Simulation summary

When Ti at the Σ11 (332)[1$\bar{1}$0] symmetric tilt grain boundary in bcc Mo (one solute atom per 0.93 nm²) is calculated with r2SCAN meta-GGA (remark: this method missed its lab check), the segregation energy at the preferred site with respect to the substitutional position in bulk Mo (negative = exothermic) is 0.10 eV.